Task: estimate the ωB97M-V//r²SCAN+rVV10 result for Ta(NtBu)(NEt2)3 adsorbed on Si0.5Ge0.5(100), with OH on each dimer's Si and H on its Ge, on alternate sides of the row (coverage 0.41 per nm², intact) (remark: not checked against measurements; one random arrangement of the alloy).
Answer: adsorption energy (negative if bound) -1.18 eV